Simulation summary

formula & symmetry & case & method & energy relative to the Pm order with 54% unlike pairs [meV/atom] \\
\hline
ordered HfSe1.25S0.75 & Pm, #6 & Pm order with 50% unlike pairs & PET-OMAD-S+D3(BJ) (machine-learned potential) & 0.529 \\